Computed values

formula & symmetry & functional & result \\
\hline
LaIr$_{2}$ & Fd$\bar{3}$m, no. 227 & r2SCAN & La 5d PDOS at E$_{F}$ (states/eV/La atom) 0.16; La 4f PDOS at E$_{F}$ (states/eV/La atom) 0.024; Ir 5d PDOS at E$_{F}$ (states/eV/Ir atom) 0.34 \\
MgRu5Ga6 & Immm & r2SCAN & Ru 4d PDOS at E$_{F}$ (states/eV/Ru atom) 0.34; Ga 4s PDOS at E$_{F}$ (states/eV/Ga atom) 0.013; Ga 4p PDOS at E$_{F}$ (states/eV/Ga atom) 0.089 \\
LaIrZn$_{2}$ & R3m, no. 160 & r2SCAN & La 5d PDOS at E$_{F}$ (states/eV/La atom) 0.93; La 4f PDOS at E$_{F}$ (states/eV/La atom) 0.13; Ir 5d PDOS at E$_{F}$ (states/eV/Ir atom) 0.40; Zn 3d PDOS at E$_{F}$ (states/eV/Zn atom) 0.013 \\
Y$_{2}$RhGe$_{2}$ & C2/m, no. 12 & r2SCAN & Y 4d PDOS at E$_{F}$ (states/eV/Y atom) 0.50; Rh 4d PDOS at E$_{F}$ (states/eV/Rh atom) 0.42; Ge 4s PDOS at E$_{F}$ (states/eV/Ge atom) 0.012; Ge 4p PDOS at E$_{F}$ (states/eV/Ge atom) 0.23 \\
ZnPd$_5$Mg$_2$B$_2$ & P4/mbm, tetragonal & r2SCAN & Pd 4d PDOS at E$_{F}$ (states/eV/Pd atom) 0.32; Zn 3d PDOS at E$_{F}$ (states/eV/Zn atom) 0.005; B 2p PDOS at E$_{F}$ (states/eV/B atom) 0.51 \\
CoRh$_{2}$Te$_{4}$ & C2/m, no. 12 & r2SCAN & Co 3d PDOS at E$_{F}$ (states/eV/Co atom) 0.47; Rh 4d PDOS at E$_{F}$ (states/eV/Rh atom) 0.21; Te 5s PDOS at E$_{F}$ (states/eV/Te atom) 0.012; Te 5p PDOS at E$_{F}$ (states/eV/Te atom) 0.20 \\
SrFe$_{2}$Ga$_{9}$ & P6/mmm, no. 191 & r2SCAN & Sr 4d PDOS at E$_{F}$ (states/eV/Sr atom) 0.054; Fe 3d PDOS at E$_{F}$ (states/eV/Fe atom) 0.32; Ga 4s PDOS at E$_{F}$ (states/eV/Ga atom) 0.014; Ga 4p PDOS at E$_{F}$ (states/eV/Ga atom) 0.070 \\
LaMgNi2 & Pnma & r2SCAN & La 5d PDOS at E$_{F}$ (states/eV/La atom) 0.68; La 4f PDOS at E$_{F}$ (states/eV/La atom) 0.080; Ni 3d PDOS at E$_{F}$ (states/eV/Ni atom) 0.52 \\
RhPt$_{5}$Zn$_{4}$ & P4/mmm, no. 123 & r2SCAN & Rh 4d PDOS at E$_{F}$ (states/eV/Rh atom) 1.14; Pt 5d PDOS at E$_{F}$ (states/eV/Pt atom) 0.28; Zn 3d PDOS at E$_{F}$ (states/eV/Zn atom) 0.009 \\
Sr$_{2}$CaPd$_{6}$PtB$_{2}$ & R$\bar{3}$m, no. 166 & r2SCAN & Sr 4d PDOS at E$_{F}$ (states/eV/Sr atom) 0.18; Ca 3d PDOS at E$_{F}$ (states/eV/Ca atom) 0.075; Pd 4d PDOS at E$_{F}$ (states/eV/Pd atom) 0.082; Pt 5d PDOS at E$_{F}$ (states/eV/Pt atom) 0.12; B 2p PDOS at E$_{F}$ (states/eV/B atom) 0.24 \\
CuAu$_{4}$Sn & Pmmm, no. 47 & r2SCAN & Cu 3d PDOS at E$_{F}$ (states/eV/Cu atom) 0.12; Au 5d PDOS at E$_{F}$ (states/eV/Au atom) 0.077; Sn 5s PDOS at E$_{F}$ (states/eV/Sn atom) 0.092; Sn 5p PDOS at E$_{F}$ (states/eV/Sn atom) 0.34 \\
Hf$_{3}$Cu$_{8}$ & Pnma, no. 62 & r2SCAN & Hf 5d PDOS at E$_{F}$ (states/eV/Hf atom) 1.19; Cu 3d PDOS at E$_{F}$ (states/eV/Cu atom) 0.12 \\
Ta$_{5}$Mo$_{4}$Mn & P4/mmm, no. 123 & r2SCAN & Ta 5d PDOS at E$_{F}$ (states/eV/Ta atom) 0.30; Mo 4d PDOS at E$_{F}$ (states/eV/Mo atom) 0.53; Mn 3d PDOS at E$_{F}$ (states/eV/Mn atom) 0.53 \\
Ag$_{5}$BiTe$_{6}$ & C2/m, no. 12 & r2SCAN+rVV10 & Ag 4d PDOS at E$_{F}$ (states/eV/Ag atom) 0.17; Bi 6s PDOS at E$_{F}$ (states/eV/Bi atom) 0.082; Bi 6p PDOS at E$_{F}$ (states/eV/Bi atom) 0.19; Te 5s PDOS at E$_{F}$ (states/eV/Te atom) 0.014; Te 5p PDOS at E$_{F}$ (states/eV/Te atom) 0.81 \\
Ta$_{3}$W & Immm, no. 71 & r2SCAN & Ta 5d PDOS at E$_{F}$ (states/eV/Ta atom) 0.78; W 5d PDOS at E$_{F}$ (states/eV/W atom) 0.52 \\
Mg$_{2}$PtAg & Pmmm, no. 47 & r2SCAN & Pt 5d PDOS at E$_{F}$ (states/eV/Pt atom) 0.23; Ag 4d PDOS at E$_{F}$ (states/eV/Ag atom) 0.030 \\